We ran r²SCAN+rVV10 on the Pd-Tl compound PdTl₂ in I4/mcm and found that its net magnetic moment is 0.00 μB per atom.

When KNaP₂O₆ in P1 is calculated with r²SCAN+rVV10, the density is 2.57 g/cm³, the energy above competing phases is 30 meV/atom and the cohesive energy is 5.06 eV/atom.

When ordered CuSe₀.₅S₀.₅ in P3m1 is calculated with isotropic Eliashberg theory in PBEsol, the superconducting temperature by isotropic Eliashberg theory is 1.6 K.

We ran an optimally tuned hybrid (PBE-based) on barium lead chloride (BaPb₂Cl₆) in P6̄2m and found that its tuned share of exact exchange at short range is 39.5 % and its spread of the Wannier function that it's tuned on is 1.67 Å².

We ran PBEsol with the coupling to phonons on the Sc-Mg compound ScMg₆ in R3̄m and found that its Sommerfeld coefficient γ is 13.88 mJ/(mol K²).

When Cd₇Te₆Br₂ in P4̄m2 is calculated with r²SCAN+rVV10, the hole mass in the heaviest direction is 29.74 mₑ, the holes' distance to the next band at their edge is 0.00 eV, the electrons' least distance to the next band, among the states near their edge is 0.81 eV, the holes' least distance to the next band, among the states near their edge is 0.00 eV and the mean electron mass within the layers is 0.12 mₑ.

We ran r²SCAN+rVV10 on Cs₃RhCl₂F₄ in I4/m and found that its density is 4.35 g/cm³, its energy above competing phases is 56 meV/atom and its cohesive energy is 3.76 eV/atom.

When BaRe2O8 in R-3 is calculated with r²SCAN, of the electrons alone, at long wavelengths, the refractive index is 1.511 and the birefringence is 0.004.

We ran r2SCAN meta-GGA on irarsite (IrAsS) in P2₁3 and found that its Debye mean of the sound speeds is 3.84 km/s, its highest sound speed in any direction is 6.29 km/s, its lowest sound speed in any direction is 3.16 km/s, its acoustic impedance of a polycrystal is 59.2 MRayl and its least lattice thermal conductivity at 300 K by Cahill's model is 0.97 W/(m K).

We ran HSE06 hybrid DFT on BeSn₂OF₄ in P1̄ and found that its calculated least direct gap is 4.15 eV.

When cesium strontium bismuth oxide (CsSrBiO₃) in P6₃mc is calculated with DD-r²SCANH with spin-orbit coupling, the calculated band gap is 5.60 eV.

When lithium copper tantalum oxide (Li₂CuTaO₄) in P2₁/c is calculated with r2SCAN meta-GGA, the density is 6.38 g/cm³, the energy above competing phases is 30 meV/atom and the cohesive energy is 5.62 eV/atom.